First-principles data

* one Cu atom on free-standing monolayer 1H-MoS2 with one S vacancy in the upper face, at 2% biaxial tension, where it lands from above: r²SCAN+rVV10 (remark: this method missed its lab check) height relative to the layer mid-plane (negative below) 1.74 Å
* Ni/1H-MoS₂ monolayer with one upper-face S monovacancy (one Ni atom, no substrate), at the transition state for passing through: r²SCAN+rVV10 height relative to the layer mid-plane (negative below) -0.07 Å, electrons lost by Ni according to Bader charge analysis 0.14 e, Ni magnetic moment (Hirshfeld) 0.00 Bohr magnetons, spin moment of the whole cell (N↑ − N↓) 0 Bohr magnetons, minimum Ni–Mo separation 2.19 Å, minimum Ni–S separation 2.27 Å
* one Se atom interacting with a free-standing 1H-WS₂ monolayer containing one V_S on its top face, where it lands from below: r²SCAN+rVV10 height above the sheet's mid-plane -3.68 Å, atoms-in-molecules (Bader) charge of the selenium atom -0.12 e, magnetic moment in the PAW sphere of Se 0.00 μB, minimum Se(guest)–S(sheet) distance 2.10 Å, greatest distance by which a membrane atom is displaced 0.09 Å, magnetic moment from the integrated net spin density 0.00 Bohr magnetons